Mo2C in Pbcn, vacancy-assisted cadmium migration, on Mo's site, paired with a vacancy of Mo, axes a < c < b; PBEsol on r2SCAN geometries (remark: not checked against measurements; activation energies built on it missed their lab check); Em (3D): 3.19 eV; peak energy of the highest impurity–vacancy exchange step, measured from the most strongly bound impurity–vacancy pair: 1.18 eV
VN in P-6m2, vacancy-assisted lithium migration, on V's site, paired with a vacancy of V; PBEsol on r2SCAN geometries (remark: not checked against measurements; a structure wasn't relaxed in its final electronic state; activation energies built on it missed their lab check); migration barrier within the (001) plane: 2.16 eV; upper-bound activation energy for migration in three dimensions: 3.32 eV; peak energy of the highest impurity–vacancy exchange step, measured from the most strongly bound impurity–vacancy pair: 0.51 eV
W in Pm-3n, V migration by the vacancy mechanism, on W's site, paired with a vacancy of W; optB86b-vdW on r2SCAN geometries (remark: not checked against measurements); migration energy along [100]: 2.59 eV; upper-bound activation energy for migration in three dimensions: 2.74 eV; peak energy of the highest impurity–vacancy exchange step, measured from the most strongly bound impurity–vacancy pair: 2.28 eV; vacancy–solute binding energy, positive for attraction: -0.08 eV
HfC in Fm-3m, Co migration by the vacancy mechanism, on Hf's site, paired with a vacancy of Hf; PBEsol on r2SCAN geometries (remark: not checked against measurements; a lower path may be missing; activation energies built on it missed their lab check); Em (3D): 4.05 eV; peak energy of the highest impurity–vacancy exchange step, measured from the most strongly bound impurity–vacancy pair: 3.33 eV
InP, diffusion of interstitial tin, path: the lowest for long-range travel, charge 0; PBEsol; migration barrier: 0.73 eV
Al2Pt in Fm-3m, vacancy-assisted chromium migration, on Al's site, paired with a vacancy of Al; PBEsol on r2SCAN geometries (remark: not checked against measurements; activation energies built on it missed their lab check); Em (3D): 0.93 eV; peak energy of the highest impurity–vacancy exchange step, measured from the most strongly bound impurity–vacancy pair: 0.85 eV
diffusion of the interstitial O along the coincidence interface of Al3Sc(111) with N-terminated wurtzite AlN(000-1), matched at 4:13 surface cells, rotated by 13.9°, AlN strained by 3.2% and 3.2%; PBEsol (remark: the same calculation in r2SCAN missed its lab check; an idealized interface); migration energy along [10-1]: 0.95 eV; migration energy along [-12-1]: 0.95 eV; minimum migration barrier over directions, relative to the bulk value: 0.52 eV; migration barrier in the easiest direction minus the bulk's, plus the segregation energy: -1.23 eV
NiSi2 in Fm-3m, vacancy-assisted scandium migration, starting from Sc on Ni's site and a vacancy of Ni, whose lowest pair has Sc moved to Si's site; RPBE on r2SCAN geometries (remark: not checked against measurements; an upper bound; activation energies built on it missed their lab check); Em (3D): 3.14 eV; peak energy of the highest impurity–vacancy exchange step, measured from the most strongly bound impurity–vacancy pair: 1.39 eV